formula; space group; method; remark; energy of CH4's fragments side by side in r2SCAN [eV]
hexagonal ScCuPb (101̄2) surface; P6₃mc; r2SCAN; on the Cu side of (10−12), nearest to Cu; -0.86